Simulation summary

compound & system & theory & remark & thermochemical onset at 0 K [eV] \\
\hline
gas-phase dissociative electron attachment e⁻ + GaMe(SMe) → Ga(SMe)⁻ + CH3 & - & B2GP-PLYP-D3(BJ)//ωB97X-D3(BJ) & not checked against measurements & 0.88 \\
dissociative attachment of a free electron to CH3CCl3 (gas phase, products CH3CCl2⁻ and Cl) & parent molecule: 1,1,1-trichloroethane & B2GP-PLYP-D3(BJ)//ωB97X-D3(BJ) & not checked against measurements & 1.86 \\
gas-phase dissociative ionization e⁻ + Ga(allyl)Me → Ga(allyl) + CH3⁺ + 2 e⁻ & - & B2GP-PLYP-D3(BJ)//ωB97X-D3(BJ) & not checked against measurements & 10.92 \\
gas-phase ion-pair formation e⁻ + Cr(acac) → Cr⁺ + acac⁻ + e⁻ & acac: acetylacetonato & PBE0-D3(BJ)//ωB97X-D3(BJ) & not checked against measurements & 7.69 \\